DFT results

HSE06+D3(BJ) run on O-vacancy defect close to the Al2O3 (amorphous)/SnO(001) heterointerface, 2.6 Å into the amorphous Al2O3 from interface 2, at a site bonded to 3 Al (remark: one site in one model; one charge is only metastable; a lower structure may be missing; this method missed its lab check) finished: transition level above valence band of SnO (+2/+1) = 0.49 eV, transition level below conduction band of SnO (+2/+1) = -0.24 eV, transition level above valence band of amorphous Al2O3 (+2/+1) = 3.85 eV, transition level below conduction band of amorphous Al2O3 (+2/+1) = 1.59 eV